compound	system	method	remark	length of lattice vector a [Å]	b lattice parameter [Å]	c lattice parameter [Å]	volume per formula unit [Å³]	average bond angle at the anions bridging octahedra [°]
Ruddlesden-Popper-type Sr₄Ti₃O₁₀	(001) film at -2% biaxial strain, space group Cmce, the ideal Ruddlesden-Popper cell's axes a ≤ b	DFT (LDA)	not checked against measurements	3.772	3.772	28.247	200.95	170.0